With r²SCAN, we obtain for ordered AlP0.5Sb0.5 [Pmc2_1] (remark: doubtful) a mean electronic relative permittivity of 9.000 and a long-wavelength refractive index (mean over directions) of 3.000.
Calculations on Bi1 Cu2 La1 O2 Te2 [P4mm] with r²SCAN (remark: without LO-TO splitting) yield a top optical phonon of 396 cm-1.
With SOGGA, we obtain for the Ca-La-Au-Zn compound CaLaAuZn [F-43m] a density of states within about 0.2 eV of the Fermi level of 0.668 states/eV per atom, a mean Fermi velocity of 4.239 10⁵ m/s, a shear modulus (Hill average) of 25.73 GPa, a Young's modulus (Hill average) of 67.50 GPa, an elastic constant C11 of 86.62 GPa and an elastic constant C12 of 46.33 GPa.
Calculations on ordered Cs0.5K0.5NaTe [P4mm] with PBEsol (remark: without LO-TO splitting) yield a top optical phonon of 179 cm-1.
Calculations on the Hf-Cu-Zn compound Hf4CuZn [P4/mmm] with LDA yield a calculated band gap of 0.00 eV.
With SevenNet-l3i5 (machine-learned potential), we obtain for TiVW [I4mm] a bulk modulus of 159 GPa.
With LDA, we obtain for yttrium disilicide [P6/mmm] (remark: without LO-TO splitting) a top optical phonon of 424 cm-1.
With LDA, we obtain for vanadium tantalum tungsten germanide (V2TaWGe8) [P-1] (remark: doubtful: it includes the strain energy of another functional's geometry) an energy of formation of -0.18 eV/atom.
With WC, we obtain for potassium iridium oxide (KIrO2) [P6_3/mmc] a hole mass (harmonic mean over directions) of 2.429 m_e.
With r2SCAN+SOC, we obtain for aluminium [P6/mmm] a density of states within about 0.2 eV of the Fermi level of 0.396 states/eV per atom and a mean Fermi velocity of 14.47 10⁵ m/s.
With HSE12s, we obtain for wolframite-type scandium orthotantalate a volume of 11.5 Å³/atom.
With r2SCAN+SOC, we obtain for HgZnGe2Bi4 [I-4] a density of states within about 0.2 eV of the Fermi level of 0.137 states/eV per atom.
Experimentally, TaB2 (P6/mmm) has a formation enthalpy of -52 kcal/mol (AlB2 type, 298 K). Calculations on hexagonal tantalum diboride with r²SCAN yield an energy of formation of -0.66 eV/atom.
With DD-r2SCANH, we obtain for ZrGeO4 [I41/a] (+4.5% biaxial strain in the (001) plane, other dimensions held) a calculated band gap of 5.79 eV.
Calculations on ordered In0.8Al0.2N [R3m] with HSE06 yield a density of 6.401 g/cm³, a mean distance to the nearest neighbour of 2.069 Å, a lattice constant a of 3.436 Å, a lattice constant c of 42.35 Å and a mean distance from the N site to its 4 nearest neighbours of 2.110 Å.
With RPA@r2SCAN, we obtain for sodium calcium aluminum hydride (NaCaAlH6) [F-43m] an energy of formation of -0.34 eV/atom.